## In2AlBAs4 [Amm2]
PBEsol results
energy of formation: -0.02 eV per atom

## Mn3FeAl4 [P4/mmm], -3% uniaxial strain along [001]
MGGAC results
net moment: 1.41 μB per atom

## ε-Ag3Sn [Pmmn], +2% biaxial strain in the (100) plane
r²SCAN results
lattice constant a: 4.715 Å
lattice constant b: 6.165 Å
lattice constant c: 5.275 Å
density: 9.580 g/cm³
mean distance to the nearest neighbour: 2.933 Å
shortest distance from Sn to its first shell of neighbours: 2.951 Å
measured: Ag3Sn (Pmmn): a = 2.99, c = 4.81 Å (on the paper's own axes); unstrained Ag3Sn (Pmmn): density 9.83 g/cm³ (aged filings)

## monoclinic CoIr3 [C2/m, #12], parallel (FM) spin order
PBEsol results
volume: 13.2 Å³ per atom

## hexagonal RhAuO2 [P63/mmc, #194]
N12 results
remark: doubtful
mean electronic relative permittivity: 13.52
long-wavelength refractive index (mean over directions): 3.676

## tetragonal La2Mg2Sb2C [I4/mmm, #139]
r2SCAN+D3(BJ)-ATM results
density of states within about 0.2 eV of the Fermi level: 0.131 states/eV per atom

## tetragonal AlSr2BaO4F [I4/mcm, #140], under biaxial strain of -0.8% in the (110) plane
r²SCAN results
remark: doubtful
mean electron mass: 1.11 electron masses

## trigonal V3TaMo2C4 [P-3m1, #164]
HSE06 results
density of states within about 0.2 eV of the Fermi level: 0.393 states/eV per atom